Compound & Symmetry & Case & Theory & Remark & Result \\
\hline
Ca-Nb-Ir compound CaNb$_{2}$Ir$_{2}$ & I4/mmm & neutral Ca on the Ir site (CaIr), 25-atom cell & r2SCAN+D3(BJ)-ATM+SOC & - & electronic DOS in a window of about ±0.4 eV centered on the Fermi energy 0.641 states/eV per atom \\
Cs$_{5}$H$_{4}$Br & C2/m & (0 1 0) surface, 9.1 Å film & HSEsol & - & ionisation energy 3.80 eV \\
Y$_{5}$GaSe$_{4}$ (yttrium gallium selenide) & I4/m & - & PBEsol & - & ρ$_{calc}$ 5.872 g/cc; mean NN distance 2.837 Å; unit cell dimension a 9.065 Å; unit-cell parameter c 5.713 Å; mean nearest-neighbour (NN) distance of yttrium for a coordination number of 6 2.864 Å \\
Ba$_{3}$CaRu$_{2}$O$_{8}$Cl & P1 & far pair & vdW-DF-cx & - & electronic DOS in a window of about ±0.4 eV centered on the Fermi energy 0.583 states/eV per atom \\
LaIr$_{4}$B$_{4}$ (lanthanum iridium boride) & P4$_{2}$/n & - & PBEsol & - & electronic DOS in a window of about ±0.4 eV centered on the Fermi energy 0.327 states/eV per atom \\
MgRh$_{3}$B (magnesium rhodium boride) & Pm$\bar{3}$m & neutral B monovacancy (VB), 35-atom cell, from the pure elements & HSE06 & doubtful: it includes the strain energy of another functional's geometry & energy of formation 1.99 eV \\
Sc4FeCo3 & I4/mmm & (100) surface, 8.7 Å film & PBEsol & - & work function φ 4.00 eV \\
RuO2 & P42/mnm & Br substituting for O, 1 in 16 & rVV10 & - & electronic DOS in a window of about ±0.4 eV centered on the Fermi energy 0.669 states/eV per atom \\
Rh-Cu-Zn compound Rh$_{3}$CuZn$_{2}$ & Cmmm & (0 1 0) surface, 12.6 Å film & PBEsol & - & surface energy 1.97 J m⁻² \\
Zr$_{2}$Mo$_{3}$Si$_{4}$ (zirconium molybdenum silicide) & P2$_{1}$/c & neutral Mo on the Zr site (MoZr), 36-atom cell & PBEsol & - & electronic DOS in a window of about ±0.4 eV centered on the Fermi energy 0.617 states/eV per atom \\
inverse perovskite Ba$_{3}$PbO & - & - & WC & - & theoretical E$_{g}$ 0.00 eV \\
Cs2MnF2Cl4 & I4/mmm & (100) surface, 6.9 Å film & HISS & - & ionisation energy 8.18 eV \\
LaCo$_{4}$B (lanthanum cobalt boride) & P6/mmm & Ni-for-Co substitution (NiCo) (6-fold site), 12.5% Ni & r2SCAN & - & electronic DOS in a window of about ±0.4 eV centered on the Fermi energy 0.885 states/eV per atom; spin polarization around the Fermi energy -62.97 %; total spin magnetic moment of the cell 6.491 Bohr magnetons; highest spin moment of any atom 1.849 Bohr magnetons \\
Ba$_{2}$SnP$_{2}$ (barium tin phosphide) & P2$_{1}$/c & - & PET-MAD-S 1.6 (machine-learned potential) & - & isotropic shear modulus μ (Hill approximation) 19.69 GPa; aggregate Young's modulus Y (VRH) 49.93 GPa; max. Γ phonon freq. (computed cell) 311.4 1/cm; Poisson's ratio (Voigt–Reuss–Hill average) 0.268; longitudinal wave speed c$_{L}$ in a polycrystal 3.624 km s⁻¹; transverse wave speed c$_{T}$ in a polycrystalline solid 2.040 km s⁻¹ \\
Mo2N3 & Cm & neutral Mo vacancy (site 1 of 3), 30-atom cell, N-rich & r2SCAN & doubtful & energy of formation 5.26 eV \\
Pt-Cu compound Pt$_{4}$Cu$_{3}$ & R3 & neutral Pt monovacancy (VPt) (site 2 of 2), 28-atom cell & r2SCAN & - & average outward relaxation of the first-neighbor shell around the defect -0.049 Å; maximum host-atom displacement 0.090 Å \\
K$_{2}$Hg$_{2}$AsSb & P3m1 & - & PBEsol & - & isotropic shear modulus μ (Hill approximation) 16.01 GPa; aggregate Young's modulus Y (VRH) 39.65 GPa; elastic stiffness constant C$_{11}$ 79.99 GPa; elastic stiffness constant C$_{12}$ 32.05 GPa; elastic stiffness constant C$_{13}$ 8.07 GPa; elastic stiffness constant C$_{33}$ 23.03 GPa \\
In$_{5}$AlNP$_{5}$ & Cm & neutral In monovacancy (VIn) (site 1 of 5), 24-atom cell, from the pure elements & r2SCAN & - & energy of formation 4.40 eV \\
AuSn$_{3}$Sb (gold tin antimonide) & P2$_{1}$/c & (0 0 1) surface, 17.8 Å film & HSE06 & doubtful: it includes the strain energy of another functional's geometry & surface energy 0.29 J m⁻² \\
ScInZnSe$_{3}$ (scandium indium zinc selenide) & P2$_{1}$/m & (0 1 0) surface, 5.8 Å film & TASK & - & ionisation energy 4.81 eV \\
MgO (magnesium oxide) & Fm$\bar{3}$m & Rh-for-Mg substitution (RhMg), 1 in 27 & HSE06 & doubtful: it includes the strain energy of another functional's geometry & ΔE$_{sub}$ 5.20 eV \\
SrRuAgP & P4/nmm & neutral Sr vacancy, 32-atom cell & r2SCAN & - & average outward relaxation of the first-neighbor shell around the defect 0.006 Å; maximum host-atom displacement 0.036 Å \\
CsCr5Se8 & C2/m & neutral Cr vacancy (site 3 of 3), 28-atom cell & M06-2X & doubtful & theoretical largest energy gap near the Fermi level 1.944 eV; theoretical HOMO-LUMO energy gap ΔE$_{HL}$ 1.944 eV; total spin magnetic moment of the cell 24 Bohr magnetons; highest spin moment of any atom 3.352 Bohr magnetons \\
Sc$_{2}$TeSeCl$_{2}$ & C2/c & - & LDA & doubtful & harmonic average of the effective mass of holes over crystal directions 0.407 m0 \\